compound	symmetry	theory	formation energy [eV/atom]
Rb2LiSbCl6	Fm-3m, cubic	MACE-MPA-0 (machine-learned potential)	-1.64